r2SCAN predicts that Y2ScInN4 (Cmmm) (at 4 GPa) has a longest Y bond length in the first coordination shell of 2.363 Å and a volumetric change of -2.128 %. r2SCAN predicts that thortveitite-type Y2Si2O7 (-1% (001) biaxial strain) has a longest Y bond length in the first coordination shell of 2.300 Å and a strain perpendicular to the (001) plane of 1.144 %. r2SCAN predicts that YPb2 (Cmcm) (-1.5% biaxial strain in the (100) plane) has a longest Y bond length in the first coordination shell of 3.884 Å. r2SCAN gives CrB-type YSi (uniaxially strained by -4.5% along [010]) a longest Y bond length in the first coordination shell of 3.074 Å and an average transverse strain of 0.721 %. r2SCAN gives Sr2YAgSe4 (P2/m, monoclinic) (external pressure of 2 GPa) a longest Y bond length in the first coordination shell of 2.886 Å and a volumetric change of -3.413 %. r2SCAN+D3(BJ) predicts that Y4Se3SCl4 (Fmm2, orthorhombic) has a longest Y bond length in the first coordination shell of 2.864 Å. r2SCAN gives Y2NiAg (Amm2, orthorhombic) a longest Y bond length in the first coordination shell of 3.026 Å. HSE06+D3 predicts that YTeBr (Pmmn, orthorhombic) (+1% (001) biaxial strain) has a longest Y bond length in the first coordination shell of 3.077 Å and a strain perpendicular to the (001) plane of -0.503 %. HSE06 gives YMoO3 (Pnma, orthorhombic) (uniaxially strained by +1.2% along [001]) (remark: not the ground state) a longest Y bond length in the first coordination shell of 2.808 Å and an average transverse strain of -0.424 %.